Simulation summary

## clean 2×1-reconstructed Si(001) surface, band of the Ge-H stretch of GeH bonded to Ge and two Si (one mode per cell) at the reacting site after the step PH3(g) → PH2* + H* (at the two atoms of one dimer (bare Ge and bare Ge)), computational cell 2.4 nm² in area
rev-vdW-DF2 results
remark: the product may have lower forms
average bond length for the stretching mode: 1.552 Å

## (101)-oriented alpha-cristobalite SiO2 with 4.9 Q3 Si-OH surface sites per nm², band of the C-C stretch of CH bonded to two C and Ru (mixed with the bend of CH bonded to two C and Ru; the lower in wavenumber of 2 such; 2 modes per cell) at the reacting site after the step O-H* + Ru(EtCp)(dmpd) → O-Ru(EtCp)* + Hdmpd (dmpd = 2,4-dimethylpentadienyl), computational cell 1.6 nm² in area
rev-vdW-DF2 results
remark: the product may have lower forms
average bond length for the stretching mode: 1.442 Å

## hydroxylated α-Al2O3(0001), with 15.3 bridging OH per nm², band of the Si-O stretch of O bonded to two Al and Si (mixed with the skeletal bend at Si bonded to three C and O; one mode per cell) at the reacting site after the step O-H* + SiMe3Cl → O-SiMe3* + HCl, 1.4 nm² cell
DFT (PBEsol) results
remark: the product may have lower forms
average bond length for the stretching mode: 1.671 Å

## Ge(100)-2×1 saturated with one OH and one H per dimer (OH groups aligned on one side of the row), band of the N-C stretch of CH3 bonded to N (mixed with the skeletal bend at Hf bonded to three N and O; N-C stretch of CH2 bonded to C and N; the higher in wavenumber of 2 such; 3 modes per cell) at the reacting site after the step O-H* + Hf(NEtMe)4 → O-Hf(NEtMe)3* + HNEtMe, computational cell 1.3 nm² in area
r2SCAN+rVV10 results
remark: the product may have lower forms
average bond length for the stretching mode: 1.453 Å
Cartesian force constant of the bonded pair projected onto the bond axis: 19.8 eV/Å²
assigned motion's contribution to the vibrational band: 27 %